{"compound": "orthorhombic FeCoB (110)", "space_group": "#69", "system": "3.5 Å slab", "method": "DFT-LDA", "work function φ [eV]": 4.6}
{"compound": "tetragonal PtAg", "space_group": "#123", "method": "GGA-PBEsol", "lattice parameter along the a axis [angstrom]": 2.781, "lattice constant c [angstrom]": 12.19, "ρ_calc [g/cm^3]": 16.00, "mean nearest-neighbor separation [angstrom]": 2.772, "mean Ag–neighbor distance (12 nearest neighbors) [angstrom]": 2.838}
{"compound": "rhombohedral cesium hexafluorobismuthate (112̄0)", "space_group": "#148", "system": "8.0 Å slab", "method": "GGA-PBE", "VBM depth below vacuum [eV]": 9.7}
{"compound": "monoclinic La₂TaNbO₈", "space_group": "#3", "system": "lutetium at the lanthanum position (site 1 of 2), 1 in every 4 substituted", "method": "r²SCAN", "theoretical width of the largest electronic gap close to E_F [eV]": 3.974, "theoretical HOMO-LUMO energy gap ΔE_HL [eV]": 3.974}
{"compound": "trigonal SnPbSSe (112̄0)", "space_group": "#156", "system": "4.1 Å slab", "method": "PET-OMat-S (machine-learned potential)", "surface energy [J m⁻²]": 0.1}
{"compound": "orthorhombic Ag₅PS₄", "space_group": "#36", "method": "r²SCAN", "average volume per atom [A^3/atom]": 20}
{"compound": "trigonal ordered Ta₀.₅Nb₁.₅Mo (112̄0)", "space_group": "#164", "system": "4.6 Å slab", "method": "SevenNet-0 (machine-learned potential)", "surface energy [J m⁻²]": 2.4}
{"compound": "orthorhombic boron nitride", "space_group": "#42", "system": "sheet, 1 monolayer", "method": "LAK", "VBM depth below vacuum [eV]": 6.0}
{"compound": "tetragonal ordered W₀.₅Mo₀.₅O₃", "space_group": "#103", "system": "niobium at the molybdenum position, 1 in every 4 substituted", "method": "r²SCAN+SOC", "substitution energy E_sub [eV]": -0.6}
{"compound": "RuNi", "space_group": "R-3m", "method": "GGA-PBEsol", "electronic density of states near the Fermi level (within about 0.4 eV) [states/eV per atom]": 1.397}
{"compound": "monoclinic PbZnS₂", "space_group": "#8", "method": "PET-OMAD-S (machine-learned potential)", "heat of formation [eV per atom]": -0.5}
{"compound": "As4P", "space_group": "Cm", "method": "PBE+D3(BJ)", "lattice parameter along the a axis [angstrom]": 13.42, "b [angstrom]": 3.727, "lattice constant c [angstrom]": 9.185}
{"compound": "triclinic Ga₅AlSb₂As₄", "space_group": "#1", "method": "MACE-MPA-0+D3(BJ) (machine-learned potential)", "shear modulus (VRH average) [GPa]": 30.33, "polycrystalline Young's modulus (Hill) [GPa]": 78.57, "highest Γ-point phonon frequency of the simulation cell [1/cm]": 340.0, "E_mix (ref. Ga₅AlSb₆ and Ga₅AlAs₆, both C222) [meV atom⁻¹]": 17.06, "VRH Poisson's ratio": 0.295, "Vickers hardness predicted by an empirical model [GPa]": 4.580}
{"compound": "TaW2", "space_group": "Fmmm", "system": "(001) surface, 13.5 Å film", "method": "MACE-MPA-0 (machine-learned potential)", "surface energy [J m⁻²]": 3.4}
{"compound": "tetragonal WMoGeSi₃ (110)", "space_group": "#99", "system": "6.8 Å slab", "method": "GGA-PBEsol", "surface energy [J m⁻²]": 2.3}
{"compound": "cubic ordered Sn₀.₂₅Ge₀.₇₅Se", "space_group": "#221", "method": "HSE", "theoretical E_gap [eV]": 0.0}